crystal, symmetry, system, method, result
In₂Ag₂Te₃Se, C2, -, HSE06+SOC, undoped Seebeck coefficient with scattering by density of states (600 K) -667 μV/K; undoped Seebeck coefficient with scattering by density of states (900 K) -442 μV/K
Ti4NbC4, I4/m, -, DFT-r2SCAN, "rms displacement at 298 K (Ti, c) 0.051 Å; rms displacement at 298 K (Ti, perpendicular to c) 0.052 Å; rms displacement at 298 K (Nb, c) 0.082 Å; rms displacement at 298 K (Nb, perpendicular to c) 0.049 Å; rms displacement at 298 K (C, c) 0.059 Å; rms displacement at 298 K (C, perpendicular to c) 0.059 Å"
monoclinic perovskite lanthanum vanadite, -, -, r²SCAN+U, thermal expansion at 300 K (a) 10.7 ppm/K; thermal expansion at 300 K (b) 38.0 ppm/K; thermal expansion at 300 K (c) -16.7 ppm/K
Ga₂TeSeS, Cc, absolute temperature 300 K, r²SCAN+rVV10, lattice thermal conductivity (a) 4.4 W/(m K); lattice thermal conductivity (b) 3.6 W/(m K); lattice thermal conductivity (c) 6.0 W/(m K)